DFT results

| formula | system | theory | remark | transition level above valence band of 4H-SiC (+1/0) [eV] | transition level below conduction band of 4H-SiC (+1/0) [eV] | transition level above valence band of amorphous SiO2 (+1/0) [eV] | transition level below conduction band of amorphous SiO2 (+1/0) [eV] |
|---|---|---|---|---|---|---|---|
| near-interface H interstitial in nitrided SiO2/4H-SiC on the polar faces | 4.9 Å into the 4H-SiC from interface 1, the Si face, (0001), of 4H-SiC against nitrided SiO2, bonded to 1 C + 1 Si at charge +1, bonded to 2 Si at charge -1 | HSE | one site in one model; a metastable level; this method missed its lab check | 2.76 | 0.37 | 5.26 | 2.21 |